Simulation summary

crystal	system	functional	remark	Ta 6s character of the excess-electron orbital in the relaxed anion [%]	Ta 5d character of the excess-electron orbital in the relaxed anion [%]	excess-electron MO fraction outside the free atoms' occupied AO shells (optimized anion) [%]	root-mean-square radius of the excess electron's orbital at the optimized anion geometry [Å]
gaseous TaH2	name: tantalum dihydride	ωB97M-V//ωB97X-D3(BJ)	a ground state's spin is unsure	48	35	13	2.2